| compound | system | functional | result |
|---|---|---|---|
| cubic (B1) Al0.67Sc0.33N with 8.33% cation-site Ti and 8.33% anion-site C substitution | fully relaxed, single Al28Sc16Ti4C4N44 SQS | r²SCAN+rVV10 | effective coordination number of Al 5.8; average bond length of Al 2.082 Å; effective coordination number of Sc 5.9; average bond length of Sc 2.171 Å; effective coordination number of Ti 5.6; average bond length of Ti 2.092 Å |
| B1-phase AlN with Dy occupying 25% of cation sites | fully relaxed, single Al36Dy12N48 SQS | r²SCAN+rVV10 | effective coordination number of Al 5.0; average bond length of Al 2.021 Å; effective coordination number of Dy 5.6; average bond length of Dy 2.320 Å; effective coordination number of N 4.6; average bond length of N 2.058 Å |